Computed values

1. orthorhombic Pca2₁ HfO2, 0% biaxial strain relative to the polar phase's (001) plane, lowest-energy orientation for this phase: HSE06 on r2SCAN+rVV10 geometries (remark: not checked against measurements) highest occupied energy level vs. that of the ferroelectric Pca2_1 film, aligned on the anions 0.00 eV, CBM position referenced to the CBM of the polar Pca21 film, using anion alignment 0.00 eV
2. hexagonal La2O3 in P-3m1, Br on O's site, on the 1a site with 6 La + 6 O neighbours at a mean 2.94 Å: DD-RSH-CAM (remark: this charge state isn't settled) distance between Br and its nearest neighbor La in the -1 charge state 2.94 Å, Δr(Br) from the lattice site, q = -1 0.00 Å
3. amorphous InGaZnO4 quenched at 270 K/ps, O atom (bonded to 2 Ga and 2 Zn; 2.99 Å from the defect) at interstitial H (charge -1; as a hydroxyl; nearest metals Ga at 2.2 Å, Ga at 2.3 Å, Ga at 2.6 Å, Zn at 2.7 Å and Ga at 2.8 Å): DFT (r2SCAN) (remark: such values missed their lab check; a learned potential made the glass; metals trap two of the electrons, and in HSE06 such forms are almost never as stable as charge +1; includes a lasting rearrangement of the glass) ¹⁷O quadrupole coupling C_Q (eQV_zz/h) -3.47 MHz, asymmetry ηQ of the quadrupole coupling tensor 0.50
4. gas-phase dissociation AlMe2(AsH3) → AlMe(AsH3) + CH3: r2SCAN-D4//ωB97X-D3(BJ) (remark: not checked against measurements) bond cleavage energy at 0 K 2.26 eV
5. rutile GeO2, migration of the F interstitial, path: the lowest for long-range travel along one line, charge -1: DFT-PBEsol (remark: a rival form or path lies close; not checked against measurements) activation volume for migration (positive when the barrier increases with pressure) 1.2 Å^3, dE_m/dε for in-plane biaxial strain, (001) plane (ε > 0 in tension) -21 meV/%, smallest signed change in migration barrier per unit tensile strain over all orientations, uniaxial stress along [100] -50 meV/%, highest change in migration barrier per unit tensile strain over all orientations, uniaxial stress along [100] 40 meV/%
6. Si-doped Σ7 (0001) twist grain boundary of hcp Ru, with 0.75 solute atoms per square nanometre: RPBE (remark: the same calculation in r2SCAN missed its lab check) lowest segregation energy E_seg,min with respect to the most stable solute site in bulk Ru (negative if bound) -0.60 eV
7. palladium incorporated at one Si lattice site 0.6 Å beneath the Si-terminated (111) surface of TiSi2 (C54), cell edges a₀ < b₀ < c₀: BEEF-vdW on rescaled rev-vdW-DF2 geometries (remark: the same calculation in rev-vdW-DF2 missed its lab check on pure metals; the clean surface is partly reconstructed; metastable, as a structure with a displaced host atom lies lower) Pd-for-Si substitution energy vs. solid palladium and silicon 0.36 eV, energy of the impurity at this site relative to the same kind of site 4.4 Å deep (negative means more stable here) -0.47 eV
8. α-cristobalite SiO2(101) with 4.9 single silanols per nm², etch step (*O)2TiF2 + HCl(g) → (*O)TiClF2 + *OH (HCl breaking the Ti-O back bond; once the site has reacted with 1 HF; Ti in place of the reacting Si atom; the site also has a dative bond to *OH), 1.63 nm² cell: r2SCAN+rVV10 length of the newly formed Ti–Cl bond in the product 2.24 Å, length of the newly formed O–H bond in the product 0.97 Å
9. a 6-atom Nb cluster on bare TiN(100), lowest form found, unreacted with the surface: RPBE (remark: the same calculation in r2SCAN+rVV10 missed its lab check; a larger cell may hold a lower, longer shape; the program warned about an electronic state) Eb/n relative to isolated adatoms (positive = attractive) 2.15 eV, detachment energy of one atom to an isolated adatom 3.06 eV, energy per atom relative to the bulk metal 1.40 eV, E_bind per atom, free-atom reference (positive = stable) 4.99 eV, ΔE of fission into supported clusters of size 4 and 2 2.08 eV, ΔE of fission into supported clusters of size 3 and 3 3.83 eV
10. polar o-Hf0.5Zr0.5O2 with 3.12% of the cations replaced by Mg and 1.56% of the O sites left vacant as compensation, fully relaxed, one Zr16Hf15MgO63 special quasirandom structure (SQS), single-domain, x_1 along the long axis and x_3 along P, with P referenced to fluorite: hybrid DFT (HSE06) (remark: not checked against measurements) elastic stiffness C11 346 GPa, elastic stiffness C22 398 GPa, elastic stiffness C33 400 GPa, elastic stiffness C23 128 GPa, elastic stiffness C13 99 GPa, elastic stiffness C12 131 GPa
11. amorphous 1:1:2 indium-gallium-zinc oxide, O atom (bonded to 1 In, 1 Ga and 1 Zn; to 2 In, 1 Ga and 1 Zn without the defect; 2.41 Å from the defect) at an O vacancy (charge +2; the missing O was bonded to 2 In and 1 Ga; nearest metals In at 2.2 Å, Ga at 2.5 Å, In at 2.5 Å, Zn at 3.4 Å and In at 3.9 Å): HSE06 on r2SCAN geometries (remark: such values missed their lab check; a learned potential made the glass; includes a lasting rearrangement of the glass) ¹⁷O quadrupole coupling C_Q (eQV_zz/h) 4.88 MHz
12. Cu in Fm-3m, No. 225, uniaxial tension along [111] superimposed on a constant hydrostatic pressure of 4 GPa, other stress components relaxed, stress and strain relative to the hydrostatic state: DFT (r2SCAN) (remark: past the first instability in r2SCAN) lowest phonon frequency at 12.5% tensile strain (small-supercell wavevectors, translational modes excluded, negative if imaginary) 1.55 THz, lowest phonon frequency at 15% tensile strain (small-supercell wavevectors, translational modes excluded, negative if imaginary) 0.54 THz, lowest phonon frequency at 18.8% tensile strain (small-supercell wavevectors, translational modes excluded, negative if imaginary) -1.51 THz